Calculated properties

* ferroelectric lithium tantalate (R3c, no. 161), Mn replacing Ta: HSE06 hybrid DFT (remark: this charge state isn't settled) distance from the Mn atom to its nearest neighbour, O (charge -4) 2.06 Å, displacement of the Mn atom from the lattice site (charge -4) 0.01 Å